Calculated properties

With r2SCAN meta-GGA, we obtain for Co1 Mo3 [Immm, no. 71] (+1% strain along the [001] axis, no transverse cell relaxation) an average nearest-neighbour interatomic distance of 2.658 angstrom, a shortest Co–neighbor distance in the first coordination shell of 2.678 angstrom and a distance from Co to its farthest first-shell neighbor of 3.140 angstrom.